Relaxed structures from a DFT study of an ordered monolayer of the carboxylic acid C7H6O2 (R-COOH → RCOO* + H*, R = phenyl, H* on a surface anion) on bare wurtzite ZnO(10-10)

They can include metastable forms, forms that only their symmetry keeps from distorting, and reference structures, such as a clean host or a free molecule. Many lattices were held, and may come from another functional. Learned potentials proposed many of the starting structures, and made any amorphous part.

A slab (14 C, 12 H, 28 O and 24 Zn atoms), relaxed in rev-vdW-DF2 with the first 24 atoms held:
78
Lattice="-6.4513 5.1962 0 -3.2257 -5.1962 0 0 0 36" pbc="T T F"
O -4.84 -3.225 1
O -8.066 1.972 1
O -4.84 1.972 1
Zn -8.07 0.163 1.344
Zn -4.844 0.163 1.344
Zn -1.618 0.163 1.344
Zn -3.227 -2.618 1.815
Zn -6.453 2.578 1.815
Zn -3.227 2.578 1.815
O -6.457 -0.655 1.964
O -3.231 -0.655 1.964
O -6.457 4.541 1.964
O -3.223 -3.256 3.765
O -6.449 1.941 3.765
O -3.223 1.941 3.765
Zn -6.452 -0.017 3.878
Zn -3.227 -0.017 3.878
Zn -6.452 5.179 3.878
Zn -4.836 -2.64 4.675
Zn -8.061 2.556 4.675
Zn -4.836 2.556 4.675
O -8.065 -0.666 4.758
O -4.839 -0.666 4.758
O -1.613 -0.666 4.758
O -4.846 -3.244 6.611
Zn -4.844 -0.03 6.643
Zn -1.612 -0.029 6.644
O -8.07 1.948 6.587
O -4.82 1.951 6.595
Zn -8.064 -0.036 6.654
Zn -6.447 2.57 7.544
Zn -3.224 -2.672 7.594
O -6.442 -0.668 7.594
O -3.229 -0.671 7.598
Zn -3.228 2.549 7.616
O -6.462 4.561 7.616
Zn -3.22 -0.012 9.431
O -6.446 1.924 9.395
O -3.214 -3.247 9.509
Zn -9.601 -0.052 9.532
Zn -6.549 -0.045 9.477
O -3.225 1.95 9.547
O -4.835 -0.682 10.405
O -1.633 -0.693 10.423
Zn -4.839 -2.716 10.53
O -8.056 -0.697 10.457
Zn -8.02 2.489 10.454
Zn -4.902 2.598 10.5
H -4.833 -0.248 11.295
H -1.724 -0.315 11.38
O -5.281 1.459 12.114
O -7.514 1.889 12.261
O -4.381 -2.843 12.409
C -6.455 1.278 12.621
O -1.913 0.249 12.792
H -8.585 -0.266 13.126
C -4.577 -3.876 13.161
C -6.578 0.268 13.706
C -7.779 -0.445 13.841
H -2.598 -2.266 14.084
H -4.569 0.562 14.44
C -4.059 -3.781 14.559
C -5.508 0.021 14.579
C -3.003 -2.912 14.866
C -7.911 -1.395 14.851
H -5.614 3.232 14.944
H -2.178 -0.099 15.285
C -1.361 0.576 15.548
C -5.662 -0.902 15.612
C -6.859 -1.612 15.746
C -2.456 -2.919 16.15
H -4.839 -1.089 16.305
H -1.602 -2.277 16.379
H -3.74 2.845 16.544
C -0.842 0.607 16.841
C -2.989 -3.75 17.139
H -1.265 -0.036 17.616
H -2.559 -3.75 18.143

A slab (14 C, 12 H, 28 O and 24 Zn atoms), relaxed in rev-vdW-DF2 with the first 24 atoms held:
78
Lattice="-6.4513 5.1962 0 -3.2257 -5.1962 0 0 0 36" pbc="T T F"
O -4.84 -3.225 1
O -8.066 1.972 1
O -4.84 1.972 1
Zn -8.07 0.163 1.344
Zn -4.844 0.163 1.344
Zn -1.618 0.163 1.344
Zn -3.227 -2.618 1.815
Zn -6.453 2.578 1.815
Zn -3.227 2.578 1.815
O -6.457 -0.655 1.964
O -3.231 -0.655 1.964
O -6.457 4.541 1.964
O -3.223 -3.256 3.765
O -6.449 1.941 3.765
O -3.223 1.941 3.765
Zn -6.452 -0.017 3.878
Zn -3.227 -0.017 3.878
Zn -6.452 5.179 3.878
Zn -4.836 -2.64 4.675
Zn -8.061 2.556 4.675
Zn -4.836 2.556 4.675
O -8.065 -0.666 4.758
O -4.839 -0.666 4.758
O -1.613 -0.666 4.758
O -4.825 -3.23 6.613
Zn -8.067 -0.027 6.637
Zn -1.621 -0.014 6.642
O -4.834 1.94 6.601
O -8.079 1.951 6.584
Zn -4.827 -0.048 6.656
Zn -3.209 -2.63 7.615
O -6.465 -0.68 7.566
O -3.206 -0.64 7.632
Zn -6.465 2.546 7.558
Zn -3.223 2.524 7.614
O -6.457 4.54 7.591
Zn -3.236 -5.185 9.421
Zn -6.388 -0.032 9.427
O -6.522 1.958 9.437
O -3.187 -3.24 9.513
Zn -3.301 -0.07 9.546
O -3.217 1.922 9.528
O -8.083 -0.749 10.362
O -4.889 -0.655 10.434
Zn -4.883 2.429 10.425
Zn -4.83 -2.563 10.517
O -1.569 -0.69 10.47
Zn -8.073 2.475 10.656
H -7.942 -0.304 11.241
H -1.589 -0.21 11.337
O -7.299 1.106 12.046
O -4.646 -3.694 12.198
O -5.223 1.957 12.319
O -2.884 -2.316 12.409
C -6.143 1.118 12.609
C -3.626 -3.239 12.859
H -7.822 -0.832 13.54
C -5.886 0.13 13.69
H -3.897 0.871 14.043
C -6.865 -0.802 14.063
H -1.706 -0.087 14.113
C -3.332 -3.836 14.194
C -4.659 0.161 14.37
H -1.651 -2.538 14.507
C -0.882 0.313 14.709
C -2.259 -3.332 14.943
C -6.626 -1.68 15.118
C -4.436 -0.702 15.439
H -4.169 2.794 15.402
C -5.417 -1.626 15.815
H -3.487 -0.667 15.978
C -0.595 -0.204 15.974
C -8.43 1.348 16.205
H -1.199 -1.019 16.38
H -5.23 -2.314 16.644
C -9.216 0.316 16.726
H -7.581 1.731 16.778
H -8.994 -0.095 17.713

A slab (14 C, 12 H, 28 O and 24 Zn atoms), relaxed in rev-vdW-DF2 with the first 24 atoms held:
78
Lattice="9.677 0 0 0 5.1962 0 0 0 36" pbc="T T F"
O 1.611 1.972 1
O 4.837 1.972 1
O 8.062 1.972 1
Zn 1.607 0.163 1.344
Zn 4.833 0.163 1.344
Zn 8.059 0.163 1.344
Zn 3.224 2.578 1.815
Zn 6.45 2.578 1.815
Zn 9.676 2.578 1.815
O 3.22 4.541 1.964
O 6.446 4.541 1.964
O 9.671 4.541 1.964
O 0.003 1.941 3.765
O 3.228 1.941 3.765
O 6.454 1.941 3.765
Zn -0.001 5.179 3.878
Zn 3.225 5.179 3.878
Zn 6.45 5.179 3.878
Zn 1.616 2.556 4.675
Zn 4.841 2.556 4.675
Zn 8.067 2.556 4.675
O 1.612 4.53 4.758
O 4.838 4.53 4.758
O 8.064 4.53 4.758
O 4.869 1.942 6.587
O 1.592 1.951 6.589
O 8.058 1.953 6.619
Zn 1.613 5.17 6.634
Zn 4.867 5.154 6.656
Zn 8.04 5.164 6.651
Zn 3.237 2.547 7.524
Zn 6.445 2.549 7.634
Zn 9.674 2.541 7.594
O 0.001 4.532 7.591
O 3.218 4.532 7.559
O 6.465 4.542 7.649
O 3.229 1.915 9.382
Zn 3.338 5.143 9.436
Zn 9.662 5.173 9.424
O 0.019 1.949 9.53
O 6.429 1.94 9.537
Zn 6.36 5.149 9.577
O 1.602 4.462 10.41
O 8.085 4.507 10.413
Zn 1.69 2.465 10.467
Zn 8.044 2.485 10.507
Zn 4.784 2.593 10.495
O 4.803 4.503 10.456
H 1.642 4.948 11.274
H 8.261 4.853 11.373
O 2.083 1.38 12.086
O 4.292 1.884 12.298
O 7.97 2.243 12.429
C 3.26 1.225 12.619
O 8.782 0.147 12.732
C 8.435 1.285 13.157
H 1.38 4.591 13.365
C 3.376 0.178 13.672
C 2.317 4.489 13.92
H 5.387 0.754 14.197
C 4.566 0.063 14.407
H 7.437 3.415 14.494
C 8.56 1.585 14.619
C 2.446 3.492 14.888
H 0.032 5.01 15.025
H 1.624 2.792 15.064
C 7.977 2.739 15.16
C 4.679 4.281 15.391
C 9.281 0.718 15.45
C 3.626 3.392 15.628
H 5.597 4.201 15.974
H 3.73 2.61 16.384
C 8.108 3.009 16.522
C 9.445 1.012 16.802
H 7.655 3.907 16.947
C 8.852 2.156 17.342
H 0.351 0.338 17.436
H 8.971 2.386 18.404

A slab (7 C, 6 H, 18 O and 16 Zn atoms), relaxed in rev-vdW-DF2 with the first 16 atoms held:
47
Lattice="-3.2257 5.1962 0 -3.2257 -5.1962 0 0 0 36" pbc="T T F"
O -4.84 1.972 1
O -1.615 1.972 1
Zn -4.844 0.163 1.344
Zn -1.618 0.163 1.344
Zn -3.227 -2.618 1.815
Zn -3.227 2.578 1.815
O -3.231 -0.655 1.964
O -3.231 4.541 1.964
O -3.223 -3.255 3.765
O -3.223 1.941 3.765
Zn -3.227 -0.017 3.878
Zn -3.227 5.179 3.878
Zn -4.836 2.556 4.675
Zn -1.61 2.556 4.675
O -4.839 -0.666 4.758
O -1.613 -0.666 4.758
Zn -4.843 -0.036 6.646
Zn -1.609 -0.029 6.65
O -4.825 1.948 6.6
O -1.62 1.953 6.596
Zn -3.225 -2.622 7.545
O -3.221 -0.631 7.613
Zn -3.219 2.526 7.619
O -3.232 4.514 7.588
O -3.225 -3.267 9.407
Zn -6.356 -0.049 9.457
Zn -3.33 -0.032 9.507
O -3.213 1.956 9.563
O -1.613 -0.676 10.388
Zn -4.874 2.508 10.432
Zn -4.775 -2.588 10.499
O -4.854 -0.68 10.476
H -1.578 -0.225 11.268
O -1.125 1.408 12.103
O -2.195 -3.107 12.296
C -3.158 -3.893 12.585
C -6.107 0.174 13.517
H -3.985 0.544 13.516
H -1.717 -0.451 13.654
C -4.781 -0.105 13.887
C -0.69 -0.665 13.956
C -4.5 -1.211 14.685
C -3.628 3.421 14.749
H -3.469 -1.435 14.966
H -4.433 2.755 15.068
C -2.309 3.146 15.113
H -2.082 2.268 15.724

A slab (7 C, 6 H, 18 O and 16 Zn atoms), relaxed in rev-vdW-DF2 with the first 16 atoms held:
47
Lattice="6.4513 0 0 0 5.1962 0 0 0 36" pbc="T T F"
O 1.611 1.972 1
O 4.837 1.972 1
Zn 1.607 0.163 1.344
Zn 4.833 0.163 1.344
Zn 3.224 2.578 1.815
Zn 6.45 2.578 1.815
O 3.22 4.541 1.964
O 6.446 4.541 1.964
O 0.003 1.941 3.765
O 3.228 1.941 3.765
Zn 3.225 5.179 3.878
Zn 6.45 5.179 3.878
Zn 1.616 2.556 4.675
Zn 4.841 2.556 4.675
O 1.612 4.53 4.758
O 4.838 4.53 4.758
O 1.646 1.945 6.599
O 4.814 1.951 6.592
Zn 4.823 5.167 6.647
Zn 1.633 5.155 6.651
Zn 0.003 2.547 7.52
Zn 3.233 2.546 7.634
O 3.238 4.539 7.638
O 6.445 4.534 7.565
O 6.45 1.922 9.388
Zn 0.098 5.145 9.44
Zn 3.13 5.157 9.53
O 3.243 1.947 9.565
Zn 1.564 2.611 10.444
O 4.846 4.474 10.445
Zn 4.905 2.468 10.473
O 1.591 4.521 10.451
H 4.899 4.933 11.32
O 5.323 1.443 12.153
O 1.108 1.865 12.243
C 0.071 1.243 12.612
H 2.34 0.01 13.273
C 0.227 0.166 13.632
C 1.501 4.818 13.854
H 4.585 0.09 14.15
C 5.572 4.853 14.327
C 1.664 3.771 14.757
H 2.648 3.319 14.895
C 5.744 3.815 15.243
C 0.562 3.27 15.455
H 4.885 3.423 15.793
H 0.689 2.44 16.155

A slab (7 C, 6 H, 18 O and 16 Zn atoms), relaxed in rev-vdW-DF2 with the first 16 atoms held:
47
Lattice="-3.2257 5.1962 0 -3.2257 -5.1962 0 0 0 36" pbc="T T F"
O -4.84 1.972 1
O -1.615 1.972 1
Zn -4.844 0.163 1.344
Zn -1.618 0.163 1.344
Zn -3.227 -2.618 1.815
Zn -3.227 2.578 1.815
O -3.231 -0.655 1.964
O -3.231 4.541 1.964
O -3.223 -3.255 3.765
O -3.223 1.941 3.765
Zn -3.227 -0.017 3.878
Zn -3.227 5.179 3.878
Zn -4.836 2.556 4.675
Zn -1.61 2.556 4.675
O -4.839 -0.666 4.758
O -1.613 -0.666 4.758
Zn -1.607 -0.035 6.645
O -1.626 1.949 6.6
O -4.829 1.951 6.596
Zn -4.843 -0.031 6.652
Zn -3.224 -2.621 7.54
O -3.228 -0.63 7.614
Zn -3.232 2.525 7.621
O -3.221 4.512 7.586
O -3.228 -3.27 9.401
Zn -0.105 -0.051 9.457
Zn -3.111 -0.033 9.511
O -3.232 1.956 9.569
Zn -4.795 -2.666 10.412
O -4.841 -0.654 10.371
Zn -1.681 -2.608 10.506
O -1.596 -0.696 10.482
H -4.872 -0.216 11.259
O -5.368 1.368 12.114
O -4.181 -2.865 12.302
C -3.308 -3.732 12.65
H -2.738 3.976 12.853
C -3.399 4.345 13.638
C -0.49 0.511 13.721
H -3.782 2.373 14.415
C -3.973 3.441 14.533
C -1.328 0.966 14.749
H -1.564 2.029 14.807
C -1.585 -1.299 15.553
C -1.853 0.068 15.676
H -2.034 -2.011 16.249
H -2.495 0.432 16.482

A slab (14 C, 12 H, 44 O and 40 Zn atoms), relaxed in rev-vdW-DF2 with the first 40 atoms held:
110
Lattice="-12.9026 5.1962 0 -3.2257 -5.1962 0 0 0 36" pbc="T T F"
O -8.066 -3.225 1
O -4.84 -3.225 1
O -14.517 1.971 1
O -11.291 1.972 1
O -8.066 1.972 1
Zn -14.521 0.163 1.344
Zn -11.295 0.163 1.344
Zn -8.07 0.163 1.344
Zn -4.844 0.163 1.344
Zn -1.618 0.163 1.344
Zn -6.453 -2.618 1.815
Zn -3.227 -2.618 1.815
Zn -12.904 2.578 1.815
Zn -9.678 2.578 1.815
Zn -6.453 2.578 1.815
O -12.908 -0.656 1.964
O -9.682 -0.656 1.964
O -6.457 -0.656 1.964
O -3.231 -0.656 1.964
O -12.908 4.541 1.964
O -6.449 -3.256 3.765
O -3.223 -3.256 3.765
O -12.9 1.941 3.765
O -9.674 1.941 3.765
O -6.449 1.941 3.765
Zn -12.903 -0.017 3.878
Zn -9.678 -0.017 3.878
Zn -6.452 -0.017 3.878
Zn -3.227 -0.017 3.878
Zn -12.903 5.179 3.878
Zn -8.061 -2.64 4.675
Zn -4.836 -2.64 4.675
Zn -14.513 2.556 4.675
Zn -11.287 2.556 4.675
Zn -8.061 2.556 4.675
O -11.29 -0.666 4.758
O -8.065 -0.666 4.758
O -4.839 -0.666 4.758
O -1.613 -0.666 4.758
O -11.29 4.53 4.758
O -8.047 -3.235 6.622
O -4.834 -3.242 6.587
Zn -14.522 -0.031 6.644
Zn -11.287 -0.016 6.642
Zn -1.61 -0.028 6.649
O -14.494 1.95 6.596
O -8.071 1.926 6.583
O -11.299 1.96 6.593
Zn -8.049 -0.064 6.665
Zn -4.849 -0.03 6.661
Zn -3.214 -2.622 7.54
Zn -9.68 2.593 7.528
Zn -6.412 -2.625 7.591
O -9.69 -0.69 7.578
O -12.895 -0.618 7.607
O -3.219 -0.636 7.603
Zn -12.896 2.533 7.621
Zn -6.474 2.517 7.563
O -12.908 4.518 7.584
O -6.444 -0.638 7.656
O -3.212 -3.268 9.398
Zn -9.601 0.009 9.421
O -9.688 1.971 9.395
O -6.4 -3.265 9.525
Zn -13.007 -0.022 9.505
Zn -3.336 -0.045 9.497
O -6.476 1.947 9.517
Zn -12.811 5.148 9.455
Zn -6.417 -0.064 9.645
O -12.886 1.964 9.562
Zn -8.042 -2.461 10.13
O -11.282 -0.659 10.379
O -1.609 -0.681 10.385
Zn -14.549 2.506 10.44
Zn -8.11 2.529 10.423
Zn -4.755 -2.595 10.496
O -4.82 -0.69 10.507
O -8.1 -0.617 10.451
Zn -11.235 2.626 10.508
O -11.304 4.531 10.474
H -11.239 -0.205 11.258
H -1.58 -0.222 11.262
O -4.344 -3.795 12.098
O -10.79 1.414 12.095
O -2.174 -3.16 12.29
O -8.63 2.085 12.281
C -3.153 -3.924 12.581
C -9.594 1.299 12.567
H -7.178 0.385 13.29
C -15.805 0.138 13.513
C -9.314 0.15 13.473
H -13.673 0.435 13.459
H -1.758 -0.409 13.715
C -7.981 -0.213 13.723
H -11.391 -0.351 13.774
C -14.481 -0.184 13.855
C -0.73 -0.659 13.985
C -10.357 -0.632 13.988
C -7.7 -1.351 14.475
H -6.662 -1.645 14.648
C -10.072 -1.768 14.744
C -10.994 3.904 14.655
C -13.365 3.427 14.785
H -9.963 3.645 14.91
C -8.745 -2.13 14.986
H -14.186 2.798 15.135
H -7.658 2.806 15.126
C -12.046 3.108 15.118
H -8.523 -3.029 15.567
H -11.836 2.231 15.735

A slab (14 C, 12 H, 44 O and 40 Zn atoms), relaxed in rev-vdW-DF2 with the first 40 atoms held:
110
Lattice="3.2257 10.3924 0 -6.4513 5.1962 0 0 0 36" pbc="T T F"
O -1.615 1.972 1
O -4.84 7.168 1
O -1.615 7.168 1
O 1.611 7.168 1
O -1.615 12.364 1
Zn -4.844 5.359 1.344
Zn -1.618 5.359 1.344
Zn 1.607 5.359 1.344
Zn -1.618 10.555 1.344
Zn 1.607 10.555 1.344
Zn -0.001 2.578 1.815
Zn -3.227 7.774 1.815
Zn -0.001 7.774 1.815
Zn -3.227 12.97 1.815
Zn -0.001 12.97 1.815
O -3.231 4.541 1.964
O -0.005 4.541 1.964
O -3.231 9.737 1.964
O -0.005 9.737 1.964
O -3.231 14.933 1.964
O 0.003 1.941 3.765
O -3.223 7.137 3.765
O 0.003 7.137 3.765
O -3.223 12.333 3.765
O 0.003 12.333 3.765
Zn -3.227 5.179 3.878
Zn -0.001 5.179 3.878
Zn -3.227 10.376 3.878
Zn -0.001 10.376 3.878
Zn -3.227 15.572 3.878
Zn -1.61 2.556 4.675
Zn -4.836 7.752 4.675
Zn -1.61 7.752 4.675
Zn 1.616 7.752 4.675
Zn -1.61 12.948 4.675
O -4.839 4.53 4.758
O -1.613 4.53 4.758
O -4.839 9.726 4.758
O -1.613 9.726 4.758
O 1.612 9.726 4.758
O -1.656 1.963 6.595
O -4.849 7.132 6.581
O -1.602 7.15 6.618
O 1.614 7.136 6.581
Zn -4.828 10.353 6.649
Zn 1.582 10.38 6.643
O -1.578 12.331 6.6
Zn -4.821 5.145 6.66
Zn -1.631 5.155 6.66
Zn -1.601 10.348 6.657
Zn -0.022 2.565 7.524
Zn -3.21 12.947 7.523
O -3.253 14.926 7.547
O -3.224 4.556 7.646
O 0.009 4.554 7.595
Zn -3.251 7.713 7.565
Zn 0.033 7.749 7.573
O -3.225 9.704 7.596
O 0.005 9.736 7.653
Zn -0.003 12.962 7.657
O -0.048 1.937 9.386
Zn -6.391 5.159 9.411
O -3.215 12.332 9.394
Zn -0.117 5.117 9.488
O -3.262 7.111 9.501
O 0.057 7.11 9.513
Zn -3.136 10.371 9.463
Zn -0.09 10.407 9.541
Zn -3.225 5.081 9.64
O -0.008 12.364 9.586
Zn -1.61 7.862 10.138
O -4.899 4.585 10.44
Zn -4.907 7.651 10.407
O -4.831 9.682 10.385
O 1.598 9.67 10.434
Zn -1.571 2.612 10.518
O -1.601 4.522 10.515
Zn 1.687 7.679 10.474
O -1.629 9.705 10.467
Zn -1.669 13.069 10.466
H -4.835 10.08 11.288
H 1.683 10.155 11.294
O -1.125 1.393 12.105
O -4.381 11.859 12.148
O -2.146 12.28 12.244
O -5.399 7.214 12.273
C 0.065 1.278 12.595
C -3.178 11.63 12.58
H -0.879 10.452 13.232
H -4.013 5.485 13.35
C -3.011 10.468 13.501
C -6.152 5.389 13.588
C -1.723 9.949 13.708
C -4.836 4.984 13.862
H 1.331 5.033 13.896
H 1.431 10.255 13.993
C -4.12 9.827 14.071
C 2.451 9.929 14.208
C -1.552 8.792 14.463
H -0.551 8.373 14.6
C -4.601 3.932 14.742
C -3.943 8.676 14.837
H -3.577 3.599 14.931
C -2.662 8.153 15.028
C 2.693 8.882 15.096
H -4.808 8.168 15.267
C -2.447 13.675 15.361
H -2.529 7.239 15.611
H 1.858 8.374 15.583
H -2.262 12.841 16.043

A slab (14 C, 12 H, 44 O and 40 Zn atoms), relaxed in rev-vdW-DF2 with the first 40 atoms held:
110
Lattice="-12.9026 5.1962 0 -3.2257 -5.1962 0 0 0 36" pbc="T T F"
O -8.066 -3.225 1
O -4.84 -3.225 1
O -14.517 1.971 1
O -11.291 1.972 1
O -8.066 1.972 1
Zn -14.521 0.163 1.344
Zn -11.295 0.163 1.344
Zn -8.07 0.163 1.344
Zn -4.844 0.163 1.344
Zn -1.618 0.163 1.344
Zn -6.453 -2.618 1.815
Zn -3.227 -2.618 1.815
Zn -12.904 2.578 1.815
Zn -9.678 2.578 1.815
Zn -6.453 2.578 1.815
O -12.908 -0.656 1.964
O -9.682 -0.656 1.964
O -6.457 -0.656 1.964
O -3.231 -0.656 1.964
O -12.908 4.541 1.964
O -6.449 -3.256 3.765
O -3.223 -3.256 3.765
O -12.9 1.941 3.765
O -9.674 1.941 3.765
O -6.449 1.941 3.765
Zn -12.903 -0.017 3.878
Zn -9.678 -0.017 3.878
Zn -6.452 -0.017 3.878
Zn -3.227 -0.017 3.878
Zn -12.903 5.179 3.878
Zn -8.061 -2.64 4.675
Zn -4.836 -2.64 4.675
Zn -14.513 2.556 4.675
Zn -11.287 2.556 4.675
Zn -8.061 2.556 4.675
O -11.29 -0.666 4.758
O -8.065 -0.666 4.758
O -4.839 -0.666 4.758
O -1.613 -0.666 4.758
O -11.29 4.53 4.758
O -8.044 -3.246 6.594
O -4.845 -3.24 6.591
Zn -8.062 -0.024 6.648
Zn -4.844 -0.029 6.642
Zn -1.604 -0.02 6.643
O -14.517 1.923 6.582
O -11.272 1.961 6.625
O -8.063 1.958 6.587
Zn -14.499 -0.068 6.666
Zn -11.304 -0.031 6.663
Zn -3.225 -2.606 7.522
Zn -6.442 2.579 7.537
Zn -6.443 -2.662 7.61
O -6.455 -0.678 7.579
O -9.67 -0.632 7.6
O -3.218 -0.622 7.602
Zn -12.923 2.51 7.573
Zn -9.638 2.573 7.6
O -12.914 4.5 7.583
O -12.898 -0.636 7.666
O -3.231 -3.234 9.387
Zn -16.049 0 9.427
Zn -6.35 -0.046 9.45
O -6.432 1.928 9.391
O -6.432 -3.242 9.548
Zn -9.79 -0.044 9.497
Zn -3.336 -0.03 9.498
O -12.929 1.947 9.535
O -9.627 1.933 9.535
Zn -12.871 -0.069 9.665
Zn -11.265 2.738 10.148
Zn -8.089 -2.672 10.413
Zn -1.67 -2.674 10.425
O -8.054 -0.667 10.369
O -1.609 -0.659 10.371
Zn -4.783 -2.587 10.491
O -11.268 -0.707 10.497
O -4.851 -0.681 10.472
O -14.558 -0.613 10.481
Zn -7.97 2.586 10.51
H -8.012 -0.227 11.256
H -1.578 -0.207 11.25
O -4.322 -3.798 12.094
O -7.517 1.375 12.097
O -2.229 -2.95 12.323
O -5.389 2.133 12.275
C -6.319 1.311 12.575
C -3.174 -3.737 12.669
H -13.431 3.986 12.874
C -5.988 0.203 13.51
H -3.882 0.676 13.485
H -8.018 -0.519 13.691
C -12.897 4.381 13.738
C -2.894 -4.652 13.815
C -4.645 -0.002 13.871
C -6.976 -0.676 13.975
H -12.684 2.441 14.647
C -4.301 -1.073 14.69
C -12.486 3.509 14.747
C -6.624 -1.754 14.787
C -15.109 1.028 14.935
H -1.951 -3.11 14.986
H -3.255 -1.225 14.964
H -7.395 -2.447 15.131
C -5.289 -1.955 15.144
H -5.014 -2.807 15.771
C -11.813 3.998 15.869
C -14.756 0.166 15.971
H -11.5 3.313 16.66
H -14.24 0.556 16.851
